bare W(110), ordered monolayer of the phosphonic acid C12H27O3P (R-PO(OH)2 → RPO3H* + ½ H2, R = dodecyl), 4.04 molecules per nm², 2 per cell by optB88-vdW on rev-vdW-DF2 geometries (remark: not checked against measurements) -> reaction energy per molecule relative to the uncoated surface and gas-phase molecules (negative = favorable) -4.12 eV
V_O filled by two H in amorphous In-Zn-O, In:Zn = 1:3, mean value over the sites by HISS (remark: a learned potential made the glass; not checked against measurements; in r2SCAN it would probably ionise first at some sites; a larger cell would probably lower r2SCAN's barrier at some sites) -> lowest single-step barrier from two metal-bound H atoms to one metal-bound H and a hydroxyl in charge state 0 1.52 eV
gaseous Sb(CF3)3 by PBE0-D3(BJ) -> dipole moment of the molecule, μ 2.24 D, energy of the highest-lying occupied molecular orbital -8.63 eV, computed E$_{gap}$ (HOMO-LUMO) 6.79 eV, zero-point correction 108.4 kJ/mol, absolute entropy at 298 K (standard state) 496 J/(mol K), harmonic vibrational frequency of the most intense IR band 1110 cm-1
half-way point of a 1/3[1$\bar{1}$00] shear on the (0001) plane of a random hcp Ru$_{0.667}$Rh$_{0.333}$ alloy, no solute redistribution by RPBE on r2SCAN geometries (remark: not checked against measurements) -> GSFE 698 mJ/m²
amorphous indium gallium zinc oxide with an atomic ratio of In:Ga:Zn = 4:1:1, O atom (bonded to 3 In and 1 Zn; 3.56 Å from the defect) at an O vacancy holding one H (charge -1; as H on metal; the missing O was bonded to 2 In, 1 Ga and 1 Zn; nearest metals Zn at 1.8 Å, In at 1.8 Å, Zn at 2.5 Å, In at 2.7 Å and In at 3.5 Å) by r2SCAN (remark: not checked against measurements; a learned potential made the glass; it may ionize in a larger cell; metals trap two of the electrons, and in HSE06 such forms are almost never as stable as charge +1; without the cell's charged background, about 0.2 eV higher per unit of positive charge; with the core hole its sign may differ) -> O 1s BE shift (initial state only) vs. mean O BE of the defect-free film 0.38 eV, O 1s binding energy shift in the initial-state approximation, relative to the same atom without the defect 0.20 eV
alpha-Al$_2$O$_3$ (R$\bar{3}$c), nitrogen–vacancy complex (N$_\text{O}$–V$_\text{O}$), charge 0, spin 1/2, about C1 symmetry, nucleus: O with 4 Al at 1.85 to 1.97 Å, 3.26 Å from the atom with the most spin by HSE06 -> p-projected spin magnetization within the atom's PAW sphere 0.013 electrons
reaction Ru(PhEt)* → Ru(cyclo[C(CHCH3)CHCHCHCHCH])* + H* on Ru(10-11), PhEt: ethylbenzene by rev-vdW-DF2 (remark: this method puts whole depositions too far uphill) -> reaction energy with each species adsorbed separately -0.84 eV
the reaction Al(C2H5)3* → Al(C2H5)2* + C2H5* on Al-terminated θ-CuAl2(001) precovered with 4.1 C2H5 per nm², 1.46 nm² cell by r2SCAN+rVV10//rev-vdW-DF2 (remark: the same calculation in rev-vdW-DF2 missed its lab check on clean surfaces' barriers; the layer rearranges into a higher form than its reference, and a lower one may exist; getting through the layer probably has a higher barrier) -> apparent activation barrier, referenced to the gas-phase reactant -0.35 eV
Cl on O's site in amorphous In-Ga-Zn oxide (In:Ga:Zn = 1:2:1), at an O site originally bonded to Ga at 1.95 Å, Ga at 1.98 Å, Zn at 2.03 Å, In at 2.16 Å, Fermi level at the conduction band minimum, against ½Cl2 and ½O2 by HSE06 (remark: a learned potential made the glass; not checked against measurements; one site in one model) -> formation energy at charge +1 1.65 eV, formation energy at charge -1 2.67 eV
clean Si(100)-p(2×2) with buckled dimers, C atom (in C3H8N; bonded to 3 H and C) of the adsorbed product of the step Hf(NEtMe)4 → Hf(NEtMe)3* + NEtMe*, adsorbed at a surface density of 0.85 × 10¹⁴ per cm² by PBEsol ΔSCF on r2SCAN+rVV10 geometries (remark: not checked against measurements; the product may have lower forms) -> BE(C 1s) − BE(C 1s of C bonded to 3 H and one C in Hf(NEtMe)4 gas) -0.30 eV
the hcp Ru(0001) / about 10 Å of melt-quenched Ta / hcp Ru(0001) junction, the lowest in energy of 3 small samples, listed from the bottom up, close-packed rows parallel by RPBE (remark: the same calculation in r2SCAN missed its lab check; a learned potential made the glass) -> unrelaxed work of separation at the weakest rigid cut 4.35 J/m^2, rigid work of separation (between the lower Ru and the Ta) 4.93 J/m², rigid work of separation (between the Ta and the upper Ru) 4.89 J/m²
Sc$_2$Ir (Fd$\bar{3}$m), geometry optimized at the r²SCAN level by HSE06 + Boltzmann transport with a constant mean free path (remark: the same calculation in r2SCAN missed its lab check) -> single-band carrier concentration at 295 K from the absolute value of the mean R$_H$ 0.668 ×10²² cm⁻³, Hall mobility per nm of mean free path at 295 K 2.96 cm²/Vs
reaction vtms* → Si(CH3)3* + CH2CH* on Cu(111), vtms: vinyltrimethylsilane, SiC5H12 by harmonic transition-state theory on RPBE//rev-vdW-DF2 (remark: the reactant is unbound in this method, so this means little) -> log10(k$_f$/s⁻¹) at 200 °C -0.5, log10(k$_f$/s⁻¹) at 300 °C 1.6, log10(k$_f$/s⁻¹) at 400 °C 3.2
SiO2 on Si3N4 (model 2), Si atom (bonded to 3 N at 1.87 to 1.97 Å; 0.0 Å from the defect's centre; 2.3 Å into the amorphous Si3N4 from the interface) at a Si dangling bond (backed by three N) (charge -1; 2.3 Å into the amorphous Si3N4 from the interface) in a stack by HSE06 ΔSCF (remark: atoms' shifts narrowly missed their lab check; one small model of the interface; the frozen core made Si's shifts 12% too large in test molecules) -> silicon 2p binding energy minus its average over the interior of the amorphous Si$_3$N$_4$ lacking the defect -1.90 eV
decomposition of SiIN(CH$_3$)$_2$* to N(CH$_3$)$_2$* + SiI* on the Si-terminated (10$\bar{1}$1) facet of hexagonal-phase MoSi$_2$ by harmonic transition-state theory on RPBE//rev-vdW-DF2 -> log10(k$_f$/s⁻¹) at 200 °C 9.7, log10(k$_f$/s⁻¹) at 300 °C 10.4, log10(k$_f$/s⁻¹) at 400 °C 10.8, log10 of the reverse rate constant in s⁻¹ at 300 °C, per site at unit coverages 7.1
wurtzite GaN with Ca on 8.33% of the cation sites and Ti on 8.33% of the cation sites, stress-free, one quasi-random Ga40Ca4Ti4N48 cell by r2SCAN+rVV10 -> effective number of nearest neighbors of N 3.8, mean bond length around N 1.954 Å
hydroxylated m-HfO$_2$(001) with 7.6 bridging OH groups per nm², reaction O-H* + ZrCp(NMe2)3 → O-Zr(C5H5)(NMe2)2* + HNMe2 (first ligand exchange), cell cross-section 1.06 nm² parallel to the surface by r2SCAN+rVV10 -> length of the newly formed Zr-O bond in the product 2.27 Å
gaseous ZnCl(OPh)⁺, doublet, cation of: chloro(phenoxo)zinc by ωB97X-D3(BJ) -> interatomic distance d(Zn-Cl) 2.050 Å, interatomic distance d(Zn-O) 1.843 Å, angle Cl-Zn-O 180 deg
the aqueous cleavage of the Sn-O bond of Sn(OH)3-OSn(OH)3 (a cluster model of SnO2) by OH⁻, 2 further explicit waters, etchant at 1 mol/L, hydrolysis by ωB97M-V/SMD//B3LYP-D4 (remark: this method missed its lab check; the metal has fewer neighbors than in many solids, so may react far more easily than its film; the metal may hold too few waters; ωB97M-V's barriers on metals are below measured ones; forms with a further bridge, which can be much lower, were left out) -> free energy of activation ΔG$_{act}$ (25 °C, max. rise from reactants or any prior minimum) 48.1 kJ/mol, log10 of the Eyring rate constant per bond (s⁻¹) at 25 °C and 1 M etchant 4.4
Si–N bond cleavage in Si(NH$_2$)$_2$F-NHSiH$_3$ (silicon nitride cluster model) via acid hydrolysis with aqueous H$_3$O⁺, 2 added explicit waters, c(etchant) = 1 mol/L, associative path instead of the lowest path located by LC-ωPBE-D3(BJ)/SMD//B3LYP-D4 (remark: this method missed its lab check; rough, as a constrained structure stands in for a saddle; ωB97M-V's Si-N barriers are far below those from measured etch rates) -> free energy of activation ΔG$_{act}$ (25 °C, max. rise from reactants or any prior minimum) 60.2 kJ/mol
gas-phase reaction CH3CH2CH2CH2CH3 → CH3CH2CH2 + C2H5 by PBE0-D3(BJ) -> heat of reaction, ΔH, at 298 K 354.4 kJ/mol, entropy change of the reaction at 298 K and 1 bar 212 J/(mol K)
clean Co(0001) surface, MoO2Cl2 adsorbed on a full inhibitor layer of ethanol (bound by EtOH → C2H5O* + ½ H2; 5.4 per nm²), less one molecule per cell,, cell footprint 1.47 nm² by transition-state theory on r2SCAN+rVV10 (remark: not checked against measurements; the reference layer relaxed to a lower form; with estimated vibrations) -> Arrhenius activation energy E$_a$,des for desorption of the intact molecule, T = 400 °C 2.37 eV, lg(A/s⁻¹) for desorption of the undissociated molecule, T = 400 °C 17.2, log10 k$_{des}$ (k$_{des}$ in s⁻¹) for desorption of the intact molecule at 250 °C -5.6, log10 k$_{des}$ (k$_{des}$ in s⁻¹) for desorption of the intact molecule at 400 °C -0.5, log10 k$_{des}$ (k$_{des}$ in s⁻¹) for desorption of the intact molecule at 550 °C 2.7
gas-phase reaction Hf(OMe)4(NMe3) → Hf(OMe)4 + NMe3 by a collision-limit estimate on PBE0-D3(BJ) (remark: not checked against measurements) -> log10(k∞,max/s⁻¹) at 200 °C 11.1, log10(k∞,max/s⁻¹) at 300 °C 12.3, log10(k∞,max/s⁻¹) at 400 °C 13.1
hydrogenated a-SiCN containing 39 atom % H (Si$_{36}$N$_{22}$C$_{28}$H$_{54}$ supercell), reaction Si-H + HCl → Si-Cl + H2 of one molecule with one Si-H bond, at one 1.49 Å bond picked as typical, with the attacked Si bonded to 2 H and 2 C, and the leaving H to 1 Si, with the molecule beside it, before it reacts by r2SCAN+rVV10 (remark: the glass is a bond-switching model) -> attacked-Si Bader charge 2.70 e, partial charge (Bader) on the leaving H -0.66 e, Bader charge of the chlorine from the molecule -0.49 e, Bader charge q(H) of the transferred atom 0.40 e